XeF2 on clean Ta(110), coverage 0.81 per nm², reacted: split into Xe (unbound) and 2 × F (on Ta), 2 Xe-F bonds opened
functional: r2SCAN+rVV10
shortest adsorbate–surface F–Ta distance: 2.19 Å